Calculated properties

| compound | system | functional | remark | ¹⁷O NMR quadrupolar coupling parameter C_Q [MHz] |
|---|---|---|---|---|
| amorphous InGaZnO4 of low density (4.75 g/cm³) | O atom (bonded to 1 In, 1 Ga and 2 Zn; 2.61 Å from the defect) at an O vacancy (charge +2; the missing O was bonded to 1 In, 1 Ga and 2 Zn; nearest metals Zn at 2.0 Å, Ga at 2.1 Å, Zn at 2.1 Å, In at 2.9 Å and Zn at 3.1 Å) | LAK on r2SCAN geometries | such values missed their lab check; a learned potential made the glass | 2.81 |